Simulation summary

## Li3Al2H12B (P1)
a fit to the RPA's screening (on r2SCAN's bands) results
inverse range of the screening: 1.12 Å⁻¹

## Ra3As2S8 (C2/c)
a fit to the RPA's screening (on r2SCAN's bands) results
inverse range of the screening: 1.23 Å⁻¹

## KCdAs (P63/mmc)
a fit to the RPA's screening (on r2SCAN's bands) results
inverse range of the screening: 1.11 Å⁻¹

## BeLiRbF4 (Pna21)
a fit to the RPA's screening (on r2SCAN's bands) results
inverse range of the screening: 1.41 Å⁻¹

## orthorhombic PbBr2
a fit to the RPA's screening (on r2SCAN's bands) results
inverse range of the screening: 1.19 Å⁻¹

## Rb2GeSe3 (C2/m)
a fit to the RPA's screening (on r2SCAN's bands) results
inverse range of the screening: 1.15 Å⁻¹

## ordered Cd0.5Zn0.5S (Pna21)
a fit to the RPA's screening (on r2SCAN's bands) results
inverse range of the screening: 1.25 Å⁻¹

## AlZnPSe (Pmn21)
a fit to the RPA's screening (on r2SCAN's bands) results
inverse range of the screening: 1.21 Å⁻¹